Computed values

amorphous InGaZnO4 cooled from the melt at 3 K/ps, Zn atom (neighbours O at 1.94, 1.97, 2.02 and 2.06 Å; H at 1.81 Å; nearest metal Ga at 2.85 Å; 1.81 Å from the defect) at interstitial H (charge 0; as H on metal; nearest metals Zn at 1.8 Å, Zn at 1.9 Å, Ga at 2.5 Å, Zn at 2.8 Å and Ga at 3.2 Å) by HSE06 on r2SCAN geometries (remark: a learned potential made the glass; the structure isn't a minimum in HSE06; this form is never the stable one in HSE06) → s-projected atomic spin population (PAW sphere) -0.016 electrons, atomic p spin population (PAW sphere) -0.006 electrons, spin-up minus spin-down d occupation in the atom's PAW sphere 0.068 electrons
aqueous species Zn(C5H5N)(H2O)5²⁺, octahedral, singlet, ligand bound by 1 ring N; ligand, in any protonation state: pyridine by ωB97M-V/SMD//B3LYP-D4 with 12 explicit outer waters → total IAO charge of the explicit outer hydration shell 0.43 e
amorphous In-Ga oxide (In:Ga = 3:1), O atom (bonded to 1 In and 2 Ga; to 2 In and 2 Ga without the defect; 2.85 Å from the defect) at interstitial H (charge -1; as H on metal; nearest metals Ga at 1.5 Å, In at 2.3 Å, In at 2.5 Å, In at 3.3 Å and Ga at 3.4 Å) by LAK on r2SCAN geometries (remark: such values missed their lab check; a learned potential made the glass; usually not the lowest form at this charge; includes a lasting rearrangement of the glass) → C_Q(¹⁷O) 4.22 MHz
the reaction RuH(PF2)2(PF3)* → Ru(PF2)2(PF3)* + H* on Ru(0001) by harmonic transition-state theory on r2SCAN+rVV10//rev-vdW-DF2 (remark: the same calculation in rev-vdW-DF2 missed its lab check on barriers; a ligand is bound by another atom than usual) → 300 °C reverse rate constant per site at unit coverages, log10(k/s⁻¹) 8.2
w-GaN:B with B at 20.8% of cation sites, stress-free, one quasi-random Ga38B10N48 cell, uniform polarization reversal through the layered hexagonal structure by r2SCAN+rVV10 (remark: not checked against measurements) → energy barrier for polarization reversal 411.3 meV per formula unit, E_reversed − E_initial (dopants fixed in place) 7.4 meV per formula unit
the reaction CH2CCHCCH* → CH2CCH* + CHC* on Al-terminated RuAl(100) by optB88-vdW//rev-vdW-DF2 (remark: the same calculation in rev-vdW-DF2 missed its lab check) → intrinsic activation energy of the surface step, from the adsorbed reactant 1.18 eV, E_TS − E(gas-phase reactant) -1.72 eV
one Na atom on free-standing monolayer h-BN with a single B vacancy, at 6% biaxial tension, where it lands, in a periodic sheet of 71 atoms by r2SCAN+rVV10 → highest occupied eigenvalue aligned to the electrostatic vacuum potential on the atom's side -5.50 eV, ε_LUMO relative to E_vac on the atom's side -4.31 eV
thermal atomic layer deposition of NbSi2 on the silicon-terminated (10-12) surface of NbSi2 from Nb(N(CH3)2)5, Si2Cl6 and H2 pulsed in that order, doses: 10 Pa for 2 s then 100 Pa for 10 s then 100 Pa for 10 s, with 5 s purges by a mean-field microkinetic model on r2SCAN+rVV10//rev-vdW-DF2 (worse than guessing on published processes) (remark: this model missed its lab check; growth from the precursor alone may be false; the model has no sink for the precursor's carbon, so any that stays limits growth; some by-products' volatility is assumed; saturation is unsure, as dense layers rebuild the surface; no growth of NbSi2, with solid Nb6C5 favoured; that may be false, as this functional puts deposition too far uphill; not yet steady; deposition starts late, within 200 more cycles) → net GPC (Nb, 300 °C) 0.00 atoms/nm², net GPC (Si, 300 °C) 0.00 atoms/nm²
gaseous GaOCl⁺, doublet, cation of: chlorooxogallium by ωB97X-D3(BJ) → harmonic wave number ν̃ of vibration 1 of 4 in order of increasing energy 140 cm-1, harmonic wave number ν̃ of vibration 2 of 4 in order of increasing energy 145 cm-1, harmonic wave number ν̃ of vibration 3 of 4 in order of increasing energy 505 cm-1, harmonic wave number ν̃ of vibration 4 of 4 in order of increasing energy 790 cm-1
hydroxylated m-ZrO2(-111) with 4.5 bridging OH/nm², reaction [C5H7O2]* + Ru(tmm)(CO)3 → [C5H7O2]Ru(tmm)(CO)2* + CO (Ru(tmm)(CO)3 = tricarbonyl(trimethylenemethane)ruthenium) at a full inhibitor layer of acetylacetone (enol) (bound by Hacac + OH* → C5H7O2* + H2O; 3.0 per nm²), less one molecule per cell,, 1.33 nm² cell, gas at 10 Pa by transition-state theory on rev-vdW-DF2//r2SCAN+rVV10 (remark: not checked against measurements; from a constrained structure, not a true saddle; the reference layer relaxed to a lower form; with estimated vibrations) → log10 of the net rate per site in s⁻¹ at 150 °C, ignoring competing reactions -24.3, log10 of the net rate per site in s⁻¹ at 250 °C, ignoring competing reactions -19.7, log10 of the net rate per site in s⁻¹ at 350 °C, ignoring competing reactions -16.6
bare Si(100), with buckled dimers (p(2×2)), reaction N2H4 → NHNH2* + H* (dissociative adsorption), 1.18 nm² cell by RPBE//r2SCAN+rVV10 (remark: not checked against measurements) → adsorption energy E_ads of the reactant (negative = exothermic) -1.09 eV, ΔE from reactants at infinite separation to product -1.42 eV, reaction energy (from the separated reactants to the product, at the best site found) -1.83 eV
the gas-phase dissociative ionization e⁻ + MoO2Cl(OEt) → MoO2Cl⁺ + OEt + 2 e⁻ by B2GP-PLYP-D3(BJ)//ωB97X-D3(BJ) (remark: not checked against measurements; a structure keeps a stray imaginary mode) → thermodynamic energy threshold E_thr at 0 K 13.46 eV
EtI adsorbed on amorphous SiO2 with 4.1 Si-CH3 per nm², coverage 0.69 per nm², intact by ωB97M-V//r2SCAN+rVV10 (remark: not checked against measurements; one small patch, and a learned potential made the glass) → adsorption energy (negative if bound) -0.57 eV
F on O's site in amorphous In-Ga-Zn oxide (In:Ga:Zn = 2:3:1), at an O site originally bonded to Ga at 1.87 Å, In at 2.12 Å, In at 2.14 Å, Fermi level at the conduction band minimum, against ½F2 and ½O2 by HSE06 (relaxed in HSE06) (remark: a learned potential made the glass; not checked against measurements; one site in one model) → defect formation energy, q = +1 -1.06 eV
Cl_i defect in amorphous In-Zn oxide, cation ratio In:Zn = 1:3, at a site where it rests at charge -1 as a chloride ion, with Cl bonded to Zn at 2.23 Å, Zn at 2.63 Å, Fermi level at the conduction band minimum, against ½Cl2 by HISS (remark: a learned potential made the glass; not checked against measurements; one site in one model) → defect formation energy, q = -1 -0.85 eV
gaseous BMeF2, name: difluoro(methyl)borane by ωB97M-V//ωB97X-D3(BJ) → ionization energy without geometry relaxation 13.08 eV